Within PW91, germanium incorporated on the tin sublattice (Ge_Sn) (site 1 of 2) in Ag5CuSn2 (Pmm2) (25% Ge doping) (remark: doubtful) is found to have a density of electronic states g(E) within roughly 0.4 eV on either side of the Fermi level of 0.250 states/eV per atom.
Within DFT-LDA, the SnGe2O6(001) surface (C2/c) (5.3 Å thick film) is found to have an E_vac − E_CBM of 6.1 eV.
Hf2SnPbSi4O16 (Imm2) was studied in GGA-PBEsol (remark: doubtful: it includes the strain energy of another functional's geometry), where its ΔEf equals -2.5 eV atom⁻¹.
A two-dimensional crystal of alpha-SnO (layer count 1) was studied in PBE+D3, where its calculated minimum direct band gap equals 3.179 eV. In experiments on bulk SnO (P4/nmm), the smallest direct gap is 2.27 eV.
A two-dimensional crystal of HfZrN2I2 (R3m) (thickness of 2 layers) was studied in PBE+D3(BJ) (remark: doubtful), where its E_vac − E_CBM equals 4.2 eV.
Within GGA-PBE, a neutral Bi-on-Se antisite in a sheet of Bi2Te2Se (35-atom cell) is found to have a work function of 5.1 eV.
RhGe (Pnma) was studied in optB88-vdW, where its density of electronic states g(E) within roughly 0.2 eV on either side of the Fermi level equals 0.464 states/eV per atom.
Within LAK, the MgGeN2(11-20) surface (P3m1) (9.6 Å thick film) is found to have an E_vac − E_CBM of 3.7 eV.
the CSi3(11-20) surface (P3m1) (6.8 Å thick film) was studied in GGA-PBE, where its calculated band gap equals 0.2 eV.
HfO2 (P4_2/nmc) (with +2.25% equibiaxial strain applied parallel to (001)) was studied in DFT-LDA, where its unit-cell parameter a equals 3.607 Å and its length of lattice vector c equals 5.032 Å.
Within GGA-PBEsol, Cr3CuN (Pm-3m) (remark: doubtful: the average over energy may be far from the value at the Fermi level itself, and can even change the other way) is found to have a density of electronic states g(E) within roughly 0.4 eV on either side of the Fermi level of 1.187 states/eV per atom.
Within SevenNet-0+D3(BJ) (machine-learned potential), Ba3Sr3PbSnO2 (P-4m2) is found to have a ΔEf of -1.6 eV atom⁻¹.